Calculated properties

Calculations on orthorhombic Pt₄Pd₅Zn in No. 47 with PET-MAD-S 1.6 (machine-learned potential) yield a formation energy of -0.16 eV/atom.